Simulation summary

| Compound | Symmetry | Case | Functional | Remark | Result |
|---|---|---|---|---|---|
| corundum (Al$_{2}$O$_{3}$) | - | substitutional F impurity at the O site (FO), total magnetic moment 1 μB for q = 0 and 0 μB for q = -1 | HSE | one charge is never the lowest (negative U); it has rearranged away from the named sites | configuration-coordinate difference ΔQ between the q = 0 and q = -1 equilibrium geometries 5.65 amu^½ Å; largest atom displacement on changing charge state, 0/-1 0.93 Å |
| ZrHfO$_{4}$ | Pc | substitutional S impurity at the O site (SO), O site, 2 Hf + 1 Zr neighbours at a mean 2.11 Å, net moment 0 μB at charge +4 and 1 μB at charge +3, metastable form at charge +4 | DD-r2SCAN | it has rearranged away from the named sites; one charge is never the lowest (negative U) | configuration-coordinate difference ΔQ between the q = +4 and q = +3 equilibrium geometries 3.68 amu^½ Å; largest atom displacement on changing charge state, +4/+3 0.27 Å |
| alpha-quartz SiO2 | P3221 | interstitial B, net spin 1 μB at charge +2 and 0 μB at charge +1, in a metastable form at charge +2 | r²SCAN | one charge is never the lowest (negative U) | configuration-coordinate difference ΔQ between the q = +2 and q = +1 equilibrium geometries 3.66 amu^½ Å; largest atom displacement on changing charge state, +2/+1 0.32 Å |
| monoclinic Ga$_{2}$O$_{3}$ | - | substitutional K impurity at the Ga site (KGa), Ga site with O coordination number 4 and average bond distance 1.84 Å, supercell moment 4 μB for charge +2, 3 μB for charge +1, metastable atomic arrangement for charge +1 | HISS | the same atoms are lower as another defect; the spin is unsure | configuration-coordinate difference ΔQ between the q = +2 and q = +1 equilibrium geometries 2.79 amu^½ Å; largest atom displacement on changing charge state, +2/+1 0.15 Å |